Simulation summary

According to DFT (PBEsol), the band of the symmetric N-H stretch of weakly hydrogen-bonded NH2 bonded to Si (the higher in wavenumber of 2 such; 4 modes per cell) on NH2-functionalized (101) face of α-cristobalite SiO2 (4.9 groups/nm²) (simulation cell of 1.6 nm²) (remark: one of several forms of this termination) has a mean length of the stretching bonds of 1.032 Å.
At the rev-vdW-DF2 level, the band of the Ge-Si stretch of SiH3 bonded to Ge (mixed with the motion of the slab's own bonds; one mode per cell) at the reacting site after the step Si2H6(g) → SiH3* + SiH3* (at neighbouring atoms of two dimers in one row (bare Si and bare Ge)) on otherwise H-covered Si(001)-2×1 (2.4 nm² cell) (remark: the product may have lower forms) shows a mean length of the stretching bonds of 2.389 Å.
According to r2SCAN+rVV10, the band of the O-H stretch of OH bonded to two Al (the lower in wavenumber of 2 such; 4 modes per cell) at the reacting site before the step O-H* + HfI4 → O-HfI3* + HI on OH-terminated α-Al2O3(0001) with 15.3 bridging OH nm⁻² (simulation cell of 1.4 nm²) has a mean length of the stretching bonds of 0.961 Å and a Cartesian force constant between the bond's two atoms (along the bond) of 49.2 eV/Å².
At the DFT (PBEsol) level, the band of the Si-N stretch of N bonded to two C, Hf and Si (mixed with the skeletal bend at N bonded to two C, Hf and Si; symmetric Si-C stretch of CH3 bonded to Si; one mode per cell) at the reacting site after the step O-H* + SiMe2(NMe2)2 → O-SiMe2(NMe2)* + HNMe2 on hydroxylated monoclinic HfO2(-111) slab carrying 2.3 bridging and 2.3 terminal OH groups per square nanometer (simulation cell of 1.3 nm²) (remark: the product may have lower forms) shows a mean length of the stretching bonds of 1.830 Å.
According to DFT (PBEsol), the band of the antisymmetric Mo-F stretch of F bonded to Mo (mixed with the wag of NH2 bonded to Si; motion of the slab's own bonds; 5 modes per cell) at the reacting site before the step N-MoF5* + N2H4 → N-MoF4(NHNH2)* + HF (earlier: MoF6 binds at N-H and loses F as HF; one surface proton had also moved) on β-Si3N4(0001) with 6.0 NH2 and 6.0 NH per nm² (1.5 nm² cell) has a mean length of the stretching bonds of 1.898 Å.